Computed values

rutile TiO2 with 1 Si for Ti in 8 formula units, (110) film clamped to the lattice of MoO2, space group Cm, the ideal rutile cell's axes a ≤ b, single domain at 0 K and fixed strain by r2SCAN+rVV10 with PBEsol's Born charges and ε∞ (remark: this method missed its lab check; for one orientation of the dopants; the cell is polar, so this may be a frozen ferroelectric's response; undoped rutile TiO2 comes out much too soft) → avg. static dielectric constant κ 57.8, through-thickness static relative permittivity 67.5, ε_s along a 53.9, b-axis static k value 53.9, static ε_r along c 65.5
monoclinic ZrO2 (space group P21/c) with 6.25% Ce on the cation sublattice, the dopants stacked plane by plane in adjacent cation planes perpendicular to the c axis of the polar phase, stress-free, Zr30Ce2O64 cell by HSE → one third of the trace of the static dielectric tensor at fixed strain 20.0, ε_min^S (static, smallest principal value) 17.1, middle principal static relative permittivity at fixed strain 20.7, largest principal static dielectric constant at fixed strain 22.3
superlattice of alternating (110) layers of rock-salt MgO and BeO, 4 and 2 cation planes in turn, stress-free, space group P21, pseudocubic axes a ≤ b, single domain at 0 K and fixed strain by LDA (remark: not checked against measurements; r2SCAN+rVV10 misses the rise in permittivity seen in real (Be,Mg)O films) → avg. static dielectric constant κ 11.0, zero-frequency relative permittivity along the layer normal 8.90, ε_s along a 13.4, b-axis static k value 7.72, static ε_r along c 11.9
tetragonal (P42/nmc) HfO2 with Sn on 25% of the cation sites, stress-free, one quasi-random Hf24Sn8O64 cell by r²SCAN (remark: the same calculation in r2SCAN+rVV10 missed its lab check; the tetragonal cell is distorted, and is tetragonal only on average) → one third of the trace of the static dielectric tensor at fixed strain 38.3, ε_min^S (static, smallest principal value) 15.9, middle principal static relative permittivity at fixed strain 40.9, largest principal static dielectric constant at fixed strain 58.1
(Y, Ta) co-doped monoclinic ZrO2 (P21/c) with 12.5% Y and 12.5% Ta on the cation sites, stress-free, one quasi-random Zr24Y4Ta4O64 cell by GGA-PBEsol → one third of the trace of the static dielectric tensor at fixed strain 21.2, ε_min^S (static, smallest principal value) 17.1, middle principal static relative permittivity at fixed strain 22.2, largest principal static dielectric constant at fixed strain 24.4
P42/nmc HfO2 containing 6.25 cation% Gd, 3.12 cation% Ce and compensating vacancies on 1.56% of O sites, stress-free, one quasi-random Hf29Gd2CeO63 cell by GGA-PBEsol (remark: the same calculation in r2SCAN+rVV10 missed its lab check; the tetragonal cell is distorted, and is tetragonal only on average; the cell is held, and may deform if free; linear only in small fields) → one third of the trace of the static dielectric tensor at fixed strain 37.6, ε_min^S (static, smallest principal value) 23.4, middle principal static relative permittivity at fixed strain 39.0, largest principal static dielectric constant at fixed strain 50.2
Lu/Nb co-doped tetragonal ZrO2 (P42/nmc) with 12.5% Lu and 12.5% Nb on the cation sites, stress-free, one quasi-random Zr24Lu4Nb4O64 cell by HSE (remark: the same calculation in r2SCAN+rVV10 missed its lab check) → one third of the trace of the static dielectric tensor at fixed strain 37.0, ε_min^S (static, smallest principal value) 22.1, middle principal static relative permittivity at fixed strain 43.6, largest principal static dielectric constant at fixed strain 45.2
polar orthorhombic HfO2 (space group 29) with a cation-site Si fraction of 3.12%, stress-free, one quasi-random Hf31SiO64 cell by GGA-PBEsol → one third of the trace of the static dielectric tensor at fixed strain 23.4, static dielectric constant for E ∥ a (long axis), clamped cell 20.2, constant-strain static dielectric constant, b-axis component 26.1, static dielectric tensor component ε_33 at fixed strain, with 3 along the polar axis c 23.7
polar orthorhombic (Pca21) Hf0.5Zr0.5O2 with Ca on 6.25% of the cation sites and compensating vacancies on 3.12% of the O sites, (001) film at -2% biaxial strain, one quasi-random Hf15Zr15Ca2O62 cell by GGA-PBEsol (remark: not checked against measurements) → one third of the trace of the static dielectric tensor at fixed strain 23.0, ε_zz^S (static, z along the film normal) 26.3, average high-frequency dielectric constant ε_∞ 5.19, static dielectric constant for E ∥ a (long axis), clamped cell 19.9, constant-strain static dielectric constant, b-axis component 22.9, static dielectric tensor component ε_33 at fixed strain, with 3 along the polar axis c 26.3
polar orthorhombic (Pca21) HfO2 with Mg on 3.12% of the cation sites and compensating vacancies on 1.56% of the O sites, (111) film at -3% biaxial strain, one quasi-random Hf31MgO63 cell by GGA-PBEsol (remark: not checked against measurements) → one third of the trace of the static dielectric tensor at fixed strain 21.1, ε_zz^S (static, z along the film normal) 23.3, average high-frequency dielectric constant ε_∞ 5.08, static dielectric constant for E ∥ a (long axis), clamped cell 18.5, constant-strain static dielectric constant, b-axis component 22.0, static dielectric tensor component ε_33 at fixed strain, with 3 along the polar axis c 22.7
polar orthorhombic (Pca21) Hf0.5Zr0.5O2 with Y on 12.5% of the cation sites and compensating vacancies on 3.12% of the O sites, stress-free, one quasi-random Hf14Zr14Y4O62 cell by r2SCAN+rVV10 → one third of the trace of the static dielectric tensor at fixed strain 24.2, static dielectric constant for E ∥ a (long axis), clamped cell 20.4, constant-strain static dielectric constant, b-axis component 24.1, static dielectric tensor component ε_33 at fixed strain, with 3 along the polar axis c 28.2
polar orthorhombic (Pca21) HfO2 with Sc on 3.12% of the cation sites and Nb on 3.12% of the cation sites, stress-free, one quasi-random Hf30ScNbO64 cell by LDA → one third of the trace of the static dielectric tensor at fixed strain 21.6, static dielectric constant for E ∥ a (long axis), clamped cell 19.5, constant-strain static dielectric constant, b-axis component 23.9, static dielectric tensor component ε_33 at fixed strain, with 3 along the polar axis c 21.4
m-phase ZrO2 (P21/c) with a germanium content of 6.25% of all cations, clamped to the polar phase's (111) plane at +3% biaxial strain, in its own lowest orientation, one quasi-random Zr30Ge2O64 cell by r²SCAN (remark: not checked against measurements) → one third of the trace of the static dielectric tensor at fixed strain 21.8, clamped out-of-plane static dielectric constant, long axis tilted ~55° and 2-fold axis ~55° from the film normal, the normal lying within the obtuse angle 21.4, average high-frequency dielectric constant ε_∞ 4.93, ε_min^S (static, smallest principal value) 17.6, middle principal static relative permittivity at fixed strain 22.6, largest principal static dielectric constant at fixed strain 25.2
Hf0.5Zr0.5O2 in the polar orthorhombic Pca2_1 structure with La replacing 6.25% and Ce replacing 3.12% of the cations, charge-balanced by vacancies on 1.56% of the O sites, stress-free, one quasi-random Zr15Hf14La2CeO63 cell by HSE → one third of the trace of the static dielectric tensor at fixed strain 24.8, static dielectric constant for E ∥ a (long axis), clamped cell 21.2, constant-strain static dielectric constant, b-axis component 26.1, static dielectric tensor component ε_33 at fixed strain, with 3 along the polar axis c 27.0
polar orthorhombic (Pca21) Hf0.5Zr0.5O2 with Sc on 18.8% of the cation sites and compensating vacancies on 4.69% of the O sites, stress-free, one quasi-random Hf13Zr13Sc6O61 cell by r²SCAN (remark: the polar phase is strongly distorted; a more distorted form of the stress-free polar phase is lower; linear only in small fields) → one third of the trace of the static dielectric tensor at fixed strain 30.5, static dielectric constant for E ∥ a (long axis), clamped cell 23.4, constant-strain static dielectric constant, b-axis component 27.4, static dielectric tensor component ε_33 at fixed strain, with 3 along the polar axis c 40.8
ZrO2 in the polar orthorhombic Pca2_1 structure with Gd replacing 6.25% and Ce replacing 3.12% of the cations, charge-balanced by vacancies on 1.56% of the O sites, stress-free, one quasi-random Zr29Gd2CeO63 cell by r2SCAN+rVV10 → one third of the trace of the static dielectric tensor at fixed strain 26.3, static dielectric constant for E ∥ a (long axis), clamped cell 22.0, constant-strain static dielectric constant, b-axis component 27.3, static dielectric tensor component ε_33 at fixed strain, with 3 along the polar axis c 29.7
m-phase Hf0.5Zr0.5O2 (P21/c) with a silicon content of 6.25% of all cations, clamped to the polar phase's (001) plane at 0% biaxial strain, in its own lowest orientation, one quasi-random Hf15Zr15Si2O64 cell by r2SCAN+rVV10 (remark: not checked against measurements; the monoclinic phase is strongly distorted) → one third of the trace of the static dielectric tensor at fixed strain 18.4, low-frequency clamped dielectric constant normal to the film, long and twofold axes in-plane 21.0, average high-frequency dielectric constant ε_∞ 4.64, ε_min^S (static, smallest principal value) 15.8, middle principal static relative permittivity at fixed strain 18.2, largest principal static dielectric constant at fixed strain 21.1
P21/c ZrO2 with 6.25% of the cations replaced by Cr, charge-balanced by O vacancies at 1.56% site concentration, stress-free, one quasi-random Zr30Cr2O63 cell by LDA → one third of the trace of the static dielectric tensor at fixed strain 19.2, ε_min^S (static, smallest principal value) 16.2, middle principal static relative permittivity at fixed strain 19.8, largest principal static dielectric constant at fixed strain 21.7
LaLuO3 crystallized in a perovskite lattice, (001) film at +3% biaxial strain, space group P21/m, pseudocubic axes a ≤ b, single domain at 0 K and fixed strain by GGA-PBEsol (remark: not checked against measurements) → avg. static dielectric constant κ 37.3, through-thickness static relative permittivity 25.8, ε_s along a 39.9, b-axis static k value 46.3, static ε_r along c 25.7
perovskite-type SrTiO3 in which barium replaces 5 of the strontium atoms in 8 formula units, one quasi-random cell, stress-free, space group Cm, pseudocubic axes a ≤ b ≤ c, single domain at 0 K and fixed strain by r2SCAN+rVV10 with PBEsol's Born charges and ε∞ (remark: this method missed its lab check; functionals disagree over twofold along one direction; the cell is polar, so this may be a frozen ferroelectric's response; omits the quantum motion that keeps real SrTiO3 non-polar) → avg. static dielectric constant κ 84.2, ε_s along a 82.9, b-axis static k value 84.8, static ε_r along c 84.8
polar orthorhombic (Pca21) Hf0.5Zr0.5O2 with Gd on 6.25% of the cation sites and compensating vacancies on 1.56% of the O sites, (001) film at -3% biaxial strain, one quasi-random Hf15Zr15Gd2O63 cell by r2SCAN+rVV10 (remark: not checked against measurements) → one third of the trace of the static dielectric tensor at fixed strain 21.7, ε_zz^S (static, z along the film normal) 25.3, average high-frequency dielectric constant ε_∞ 4.87, static dielectric constant for E ∥ a (long axis), clamped cell 18.3, constant-strain static dielectric constant, b-axis component 21.5, static dielectric tensor component ε_33 at fixed strain, with 3 along the polar axis c 25.3
polar orthorhombic (Pca21) HfO2 with Y on 18.8% of the cation sites and compensating vacancies on 4.69% of the O sites, stress-free, one quasi-random Hf26Y6O61 cell by GGA-PBEsol (remark: the polar phase is strongly distorted) → one third of the trace of the static dielectric tensor at fixed strain 27.2, static dielectric constant for E ∥ a (long axis), clamped cell 22.2, constant-strain static dielectric constant, b-axis component 25.4, static dielectric tensor component ε_33 at fixed strain, with 3 along the polar axis c 33.9
charge-compensated Mo-doped monoclinic Hf0.5Zr0.5O2 (P21/c) with Mo on 12.5% of the metal sites and metal vacancies on 6.25% of the metal sites, stress-free, one quasi-random Zr14Hf12Mo4O64 cell by GGA-PBEsol → one third of the trace of the static dielectric tensor at fixed strain 21.8, ε_min^S (static, smallest principal value) 17.4, middle principal static relative permittivity at fixed strain 23.7, largest principal static dielectric constant at fixed strain 24.4
monoclinic HfO2 of space group P21/c doped with Gd (6.25% of cation sites) and Ti (3.12% of cation sites), compensated by vacancies on 1.56% of O sites, stress-free, one quasi-random Hf29Gd2TiO63 cell by r²SCAN → one third of the trace of the static dielectric tensor at fixed strain 18.0, ε_min^S (static, smallest principal value) 15.4, middle principal static relative permittivity at fixed strain 18.4, largest principal static dielectric constant at fixed strain 20.1